First-principles data

HF2⁻ attack on cluster-modeled low-k organosilicate (Si(CH3)2(OH)-OSi(OH)3) in water with Si-O bond rupture, microsolvated by 3 extra waters, 1 mol/L etchant, direct reaction without forming an adduct, not the most favorable path found | r2SCAN-D4/SMD//B3LYP-D4 (remark: this method missed its lab check) | activation free energy at 25 °C (largest rise from the reactants or any earlier minimum): 85.8 kJ mol⁻¹
the aqueous oxidation of the Si-H bond of SiH3-H by H2O2 with HF, 3 further explicit waters, etchant at 1 mol/L, its parts already together, an alternative to the lowest path found, multistep oxidation | DLPNO-CCSD(T)/CBS//B3LYP-D4 plus ωB97M-V/SMD solvation (remark: this method missed its lab check) | activation free energy at 25 °C (largest rise from the reactants or any earlier minimum): 142.2 kJ mol⁻¹